crystal & symmetry & method & computed energy band gap [eV] \\
\hline
C$_{10}$H$_{12}$Br$_{2}$CuN$_{4}$O$_{2}$ & P$\bar{1}$, #2 & HSE06+D3(BJ) & 2.56 \\